DFT results

DFT (PBEsol) predicts that a hexagonal ordered Ta₀.₅Nb₀.₅C(112̄0) slab [P6̄m2] (3.7 Å slab) has a surface energy of 2.38 J/m2.

When SrF2 (fluorite, Fm-3m) is measured, the surface energy is 0.356 J/m² (controlled cleavage). DFT (LDA) predicts that the (001) surface of SrF2 [Pnma] (14.8 Å film) has a surface energy of 0.88 J/m2.

PET-OMat-S (machine-learned potential) gives a hexagonal ordered TiSe₀.₅S₀.₅(112̄0) slab [P6̄m2] (9.8 Å slab) a surface energy of 0.90 J/m2.

SevenNet-0 (machine-learned potential) gives an orthorhombic Hf2 N5 Nb1 Ti2(010) slab [Imm2] (8.8 Å slab) a surface energy of 1.19 J/m2.

DFT (PBEsol) predicts that a trigonal C1 Hf2 N2 Zr1(101̄0) slab [P3̄m1] (5.6 Å slab) has a surface energy of 3.12 J/m2.

DFT (PBE) predicts that the (0001) surface of Zr2Ta3 [R-3m] (14.6 Å film) (remark: doubtful: it includes the strain energy of another functional's geometry) has a surface energy of 1.86 J/m2.

revPBE gives a cubic double perovskite Ba₂YTaO₆(110) slab (11.9 Å slab) (remark: doubtful: it includes the strain energy of another functional's geometry) a surface energy of 1.15 J/m2.

DFT (r2SCAN) predicts that a monoclinic Be1 Hg1 Te3 Zn1(010) slab [Cm] (6.4 Å slab) has a surface energy of 0.28 J/m2.